* alpha-Al2O3, defect pair of calcium at the aluminum position and carbon at the oxygen position, charge -1, spin 1, about C1 symmetry, nucleus: Ca with 5 O at 2.07 to 2.34 Å and 1 C at 2.34 Å, part of the defect, 2.34 Å from the atom with the most spin: DFT-HSE06 (remark: the isotropic part lacks core polarization) principal ⁴³Ca hyperfine value (smallest in size) -13.1 MHz, principal ⁴³Ca hyperfine value (middle in size) -13.2 MHz, principal ⁴³Ca hyperfine value (largest in size) -22.4 MHz